## indium gallium scandium nitride (InGaSc2N4) in P-42m, constrained to the InGaAl2N4 lattice
DFT-PBE results
average nearest-neighbor distance ⟨dNN⟩: 1.944 Å
mean bond length between the Sc site and its 4 nearest neighbours: 2.001 Å

## Cu-Sn compound Cu3Sn in P-6m2, constrained to the Au3Sn lattice
DFT (LDA) results
average nearest-neighbor distance ⟨dNN⟩: 2.633 Å
mean bond length between the Cu site and its 12 nearest neighbours: 2.896 Å

## ReVS3Se in P3m1, constrained to the MoReS3Se lattice
PBE+D3(BJ) results
average nearest-neighbor distance ⟨dNN⟩: 2.389 Å
mean bond length between the V site and its 6 nearest neighbours: 2.410 Å

## niobium tungsten molybdenum sulfide (NbWMo2S8) in Pmm2, +2.4% [100] uniaxial strain, lateral dimensions fixed
rev-vdW-DF2 results
average nearest-neighbor distance ⟨dNN⟩: 2.422 Å
d_min(Nb–first shell): 2.455 Å
longest Nb bond length in the first coordination shell: 2.456 Å

## gallium(II) telluride, two-dimensional (2D) nanosheet, uniaxial strain εxx = +0.75%, x ∥ shortest lattice vector
DFT-PBEsol results
average nearest-neighbor distance ⟨dNN⟩: 2.551 Å
thickness between the outermost atoms: 4.979 Å
d_min(Ga–first shell): 2.438 Å
longest Ga bond length in the first coordination shell: 2.669 Å
in-plane transverse strain: -0.175 %

## Sc3GaO6 in R3, on the lattice of In3GaO6
DFT-PBE results
average nearest-neighbor distance ⟨dNN⟩: 2.078 Å
mean bond length between the Sc site and its 6 nearest neighbours: 2.192 Å

## MoZrSe4, sheet
DFT-PBE results
average nearest-neighbor distance ⟨dNN⟩: 2.594 Å
thickness between the outermost atoms: 3.468 Å
unit-cell parameter a: 3.480 Å
b: 6.108 Å
mean bond length between the Zr site and its 6 nearest neighbours: 2.689 Å

## HfTi2Ni2Si3 in Pm, +3% biaxial strain in the (001) plane, other dimensions held
DFT-PBEsol results
average nearest-neighbor distance ⟨dNN⟩: 2.408 Å
d_min(Si–first shell): 2.290 Å
longest Si bond length in the first coordination shell: 2.877 Å

## Sr6CN2Se in P4/mmm, constrained to the Sr6CN2Te lattice
DFT-PBEsol results
average nearest-neighbor distance ⟨dNN⟩: 2.704 Å
mean bond length between the Se site and its 12 nearest neighbours: 3.686 Å

## ordered Sc0.5Al0.5N in R3m, ε_biax = +1.5% in the (10-10) plane, all other strains zero
DFT-PBEsol results
average nearest-neighbor distance ⟨dNN⟩: 1.965 Å
d_min(N–first shell): 1.919 Å
longest N bond length in the first coordination shell: 2.152 Å

## barium sodium phosphide (BaNaP6) in Cm, shear strain of +3.38% between the [001] and [010] directions
DFT-r2SCAN results
average nearest-neighbor distance ⟨dNN⟩: 2.402 Å
d_min(Ba–first shell): 3.157 Å

## tantalum niobium carbide (TaNb2C3) in P-6m2, constrained to the TaNb2N3 lattice
DFT-PBEsol results
average nearest-neighbor distance ⟨dNN⟩: 2.216 Å
mean bond length between the C site and its 6 nearest neighbours: 2.216 Å

## spinel ZnIn2O4 in Fd-3m, +1% biaxial strain in the (001) plane, other dimensions held
DFT-PBE results
average nearest-neighbor distance ⟨dNN⟩: 2.116 Å
d_min(O–first shell): 2.076 Å
longest O bond length in the first coordination shell: 2.224 Å

## indium gallium aluminum phosphide (In3GaAl2P6) in P3m1, shear strain of +3.38% between the [11-20] and [0001] directions
DFT-PBEsol results
average nearest-neighbor distance ⟨dNN⟩: 2.422 Å
d_min(Al–first shell): 2.354 Å
longest Al bond length in the first coordination shell: 2.433 Å

## VSnS2Se2, two-dimensional (2D) nanosheet, constrained to the SnHfS2Se2 lattice
DFT-PBEsol results
average nearest-neighbor distance ⟨dNN⟩: 2.447 Å
thickness between the outermost atoms: 2.998 Å
mean bond length between the V site and its 6 nearest neighbours: 2.472 Å

## lead(II) selenide, two-dimensional (2D) nanosheet
DFT-PBEsol results
average nearest-neighbor distance ⟨dNN⟩: 2.787 Å
thickness between the outermost atoms: 2.825 Å
unit-cell parameter a: 4.323 Å
mean bond length between the Pb site and its 5 nearest neighbours: 3.003 Å